crystal; system; functional; remark; result
monoclinic (P21/c) ZrO2 with La on 12.5% of the cation sites and compensating vacancies on 3.12% of the O sites, with the dopants clustered on neighbouring sites; stress-free, Zr28La4O62 cell; DFT-PBEsol; a more distorted form of the stress-free monoclinic phase is lower; "average clamped static dielectric constant 24.4; lowest principal low-frequency permittivity at constant strain, electronic plus ionic 21.2; median principal value of the static relative permittivity tensor, constant strain 24.9; largest principal static εr at constant strain 27.3"
Pca2₁ Hf₀.₅Zr₀.₅O₂ with 18.8% Sb on cation sites, compensated by vacancies on 4.69% of O sites; fully relaxed Hf₁₃Zr₁₃Sb₆O₆₁ supercell, one special quasi-random structure; DFT (LDA); -; "average clamped static dielectric constant 25.3; ε11^S (static, a = long axis) 22.9; static dielectric constant along b at fixed strain 26.5; clamped static relative permittivity along the polar axis c 26.6"
t-phase ZrO₂ (P42/nmc) with 6.25% Lu (cation-site basis) and 1.56% compensating O vacancies (O-site basis); in-plane lattice fixed to the polar phase's (001) plane at 0% biaxial strain, most stable orientation of this phase, one Zr₃₀Lu₂O₆₃ special quasirandom structure; r2SCAN+rVV10; this method missed its lab check; "average clamped static dielectric constant 45.1; static relative permittivity perpendicular to the film plane, strain held fixed, 4-fold axis lying in the plane 58.5; lowest principal low-frequency permittivity at constant strain, electronic plus ionic 19.7; median principal value of the static relative permittivity tensor, constant strain 53.8; largest principal static εr at constant strain 62.0"
ZrO₂ (polar orthorhombic, No. 29) doped with La and Nb on 6.25% and 6.25% of the cation sites respectively; (001) film, in-plane biaxial strain +2%, a single quasi-random Zr₂₈La₂Nb₂O₆₄ configuration; DFT-PBEsol; not checked against measurements; "average clamped static dielectric constant 32.5; out-of-plane static relative permittivity of the film, strain-clamped 34.1; one third of the trace of the optical dielectric tensor 5.56; ε11^S (static, a = long axis) 25.1; static dielectric constant along b at fixed strain 38.4; clamped static relative permittivity along the polar axis c 34.1"
Pca2₁ Hf₀.₅Zr₀.₅O₂ with 6.25% Gd on cation sites, compensated by vacancies on 1.56% of O sites; (001) film, in-plane biaxial strain -3%, a single quasi-random Hf₁₅Zr₁₅Gd₂O₆₃ configuration; r2SCAN+rVV10; not checked against measurements; "average clamped static dielectric constant 21.7; out-of-plane static relative permittivity of the film, strain-clamped 25.3; one third of the trace of the optical dielectric tensor 4.87; ε11^S (static, a = long axis) 18.3; static dielectric constant along b at fixed strain 21.5; clamped static relative permittivity along the polar axis c 25.3"
aluminum and vanadium co-doped tetragonal-phase ZrO₂ (P42/nmc), at 9.38% and 9.38% of cation sites, respectively; fully relaxed Zr₂₆Al₃V₃O₆₄ supercell, one special quasi-random structure; DFT-PBEsol; "the same calculation in r2SCAN+rVV10 missed its lab check; the tetragonal cell is distorted, and is tetragonal only on average; the cell is held, and may deform if free; linear only in small fields"; "average clamped static dielectric constant 39.1; lowest principal low-frequency permittivity at constant strain, electronic plus ionic 20.8; median principal value of the static relative permittivity tensor, constant strain 42.8; largest principal static εr at constant strain 53.7"
monoclinic (P21/c) ZrO₂ with Ga on 12.5% of cation sites and F on 6.25% of anion sites; fully relaxed Zr₂₈Ga₄O₆₀F₄ supercell, one special quasi-random structure; DFT-HSE06; -; "average clamped static dielectric constant 18.4; lowest principal low-frequency permittivity at constant strain, electronic plus ionic 16.4; median principal value of the static relative permittivity tensor, constant strain 19.1; largest principal static εr at constant strain 19.7"
monoclinic (P21/c) HfO2 with Gd on 3.12% of the cation sites and Ta on 3.12% of the cation sites; stress-free, one quasi-random Hf30GdTaO64 cell; DFT-r2SCAN; -; "average clamped static dielectric constant 18.0; lowest principal low-frequency permittivity at constant strain, electronic plus ionic 14.8; median principal value of the static relative permittivity tensor, constant strain 18.7; largest principal static εr at constant strain 20.6"
monoclinic HfO₂, space group P21/c, with Ce substituted on 6.25% of the cation sublattice; in-plane lattice fixed to the polar phase's (111) plane at +2% biaxial strain, most stable orientation of this phase, one Hf₃₀Ce₂O₆₄ special quasirandom structure; DFT (LDA); not checked against measurements; "average clamped static dielectric constant 19.6; static permittivity normal to the film at fixed strain, with its long axis at about 55° to the film's normal, its twofold axis at about 55° to the film's normal and the normal within its obtuse angle 20.3; one third of the trace of the optical dielectric tensor 5.32; lowest principal low-frequency permittivity at constant strain, electronic plus ionic 16.7; median principal value of the static relative permittivity tensor, constant strain 20.5; largest principal static εr at constant strain 21.5"
aluminum-doped TiO₂ anatase (2 Al in place of titanium and 1 vacant oxygen site in 8 formula units); lowest arrangement found, (101) film at 0% biaxial strain, space group P-1, the ideal anatase cell's axes, single domain at 0 K and fixed strain; DFT-PBEsol; "the same calculation in r2SCAN+rVV10 missed its lab check; the anatase cell is partly reconstructed; for one orientation of the dopants"; "isotropic average of the static dielectric tensor 19.4; out-of-plane static dielectric constant 15.6; static k-value in the a direction 16.2; static dielectric tensor component εbb 23.1; static dielectric tensor component εcc 19.0"
t-phase Hf₀.₅Zr₀.₅O₂ (P42/nmc) with 3.12% Mg (cation-site basis) and 1.56% compensating O vacancies (O-site basis); in-plane lattice fixed to the polar phase's (111) plane at -3% biaxial strain, most stable orientation of this phase, one Zr₁₆Hf₁₅MgO₆₃ special quasirandom structure; DFT (LDA); "the same calculation in r2SCAN+rVV10 missed its lab check; the tetragonal cell is distorted, and is tetragonal only on average"; "average clamped static dielectric constant 27.4; out-of-plane static dielectric constant (constant strain, fourfold axis ~55° from the surface normal) 30.1; lowest principal low-frequency permittivity at constant strain, electronic plus ionic 18.7; median principal value of the static relative permittivity tensor, constant strain 29.6; largest principal static εr at constant strain 34.0"
monoclinic (P21/c) ZrO2 with Fe on 18.8% of the cation sites and compensating vacancies on 4.69% of the O sites; stress-free, one quasi-random Zr26Fe6O61 cell; DFT-r2SCAN; an electronic state is unsure; "average clamped static dielectric constant 20.2; lowest principal low-frequency permittivity at constant strain, electronic plus ionic 17.6; median principal value of the static relative permittivity tensor, constant strain 21.4; largest principal static εr at constant strain 21.8"